Computed values

| Crystal | Method | Remark | Refractive index at a wavelength of 1550 nm |
|---|---|---|---|
| amorphous germanium-tellurium-selenium (9 at.% Ge, 30 at.% Te and 61 at.% Se) | r2SCAN with HSE06's shift | a learned potential made the glass | 3.371 |
| amorphous gallium-germanium-selenium (10 at.% Ga, 49 at.% Ge and 41 at.% Se) | r2SCAN with HSE06's shift | a learned potential made the glass | 3.862 |
| amorphous tin-selenium-sulfur (14 at.% Sn, 74 at.% Se and 12 at.% S) | r2SCAN with HSE06's shift | a learned potential made the glass | 2.595 |
| amorphous indium-antimony-tellurium (5 at.% In, 20 at.% Sb and 75 at.% Te) | r2SCAN with HSE06's shift | a learned potential made the glass | 4.981 |
| amorphous germanium-tellurium-selenium (14 at.% Ge, 71 at.% Te and 15 at.% Se) | r2SCAN with HSE06's shift | a learned potential made the glass | 4.356 |
| amorphous germanium-antimony-tellurium-selenium (32 at.% Ge, 15 at.% Sb, 25 at.% Te and 28 at.% Se) | r2SCAN with HSE06's shift | a learned potential made the glass | 4.344 |
| amorphous germanium-tellurium-selenium (22 at.% Ge, 14 at.% Te and 64 at.% Se) | r2SCAN with HSE06's shift | a learned potential made the glass | 2.718 |
| amorphous germanium-arsenic-selenium (18 at.% Ge, 23 at.% As and 59 at.% Se) | r2SCAN with HSE06's shift | a learned potential made the glass | 2.710 |